DFT results

Formula	System	Functional	r_min(Pt–B), charge state q = +2 [angstrom]
c-boron nitride	Pt_i	DFT-r2SCAN	1.89